DFT results

DFT-r2SCAN gives LiGaSiF$_6$ (space group P312, No. 149) a size of the Ga NMR quadrupolar coupling C$_Q$ of 6.04 MHz, a frequency of the uppermost Ga NQR line of 3.02 MHz, a Si-site V$_{zz}$ of 0.121 ×10²¹ V/m², an EFG asymmetry parameter η at the Si site of 0.00, a F-site V$_{zz}$ of 11.5 ×10²¹ V/m² and an EFG asymmetry parameter η at the F site of 0.21.